Formula & System & Theory & E_def(surface) [eV] & Adsorbate strain energy (distortion/interaction analysis) [eV] & Interaction energy between the deformed adsorbate and the deformed surface [eV] & Nonlocal dispersion contribution to the adsorption energy [eV] \\
\hline
C2H6 adsorbed on the clean NiAl(110) surface & associative (non-dissociative) adsorption at 1.08 nm⁻² & r²SCAN+rVV10 & 0.00 & 0.00 & -0.21 & -0.15 \\